Computed values

Within DFT-PBEsol, a neutral C interstitial in Rh₂PdSi₂ (P4/mbm) (vs. pure elements, 30 atoms/cell) is found to have an E_form of 3.3 eV.

Within DFT (LDA), a neutral vacant Ag site (site 1 of 2) in AgS₂ (P2/c) (Ag-rich environment, 24 atoms per supercell) (remark: doubtful: it includes the strain energy of another functional's geometry) is found to have an E_form of 1.6 eV.

A neutral vacant Sr site (9-fold site) in Sr₂HgP₂ (Cmc2₁) (vs. pure elements, 30 atoms/cell) was studied in DFT-HSE06 (remark: doubtful: it includes the strain energy of another functional's geometry), where its E_form equals 5.0 eV.

Within PET-OMAD-S (machine-learned potential), a neutral native Al interstitial in La₂Rh₄AlGe₃ (P-4m2) (vs. pure elements, 30 atoms/cell) is found to have an E_form of 1.5 eV.

Within rVV10, a neutral Ge-on-S antisite in Ni₅GeS₂ (I4/mmm) (vs. pure elements, 32 atoms/cell) is found to have an E_form of 1.1 eV.

Within PET-OMat-S (machine-learned potential), a neutral vacant Ge site in NiGe₂ (nickel digermanide) (Fm-3m) (Ge-rich environment, 24 atoms per supercell) is found to have an E_form of 0.9 eV.

A neutral Ag-on-Li antisite in LiAgBi₂Se₄ (P2/m) (vs. pure elements, 32 atoms/cell) was studied in rMS-RPBEl (remark: doubtful: it includes the strain energy of another functional's geometry), where its E_form equals 2.0 eV.

A neutral vacant Se site (next to 4 Pb and 2 Sn) in PbSnSeTe (Pmm2) (vs. pure elements, 32 atoms/cell) was studied in MACE-MPA-0 (machine-learned potential), where its E_form equals 2.0 eV.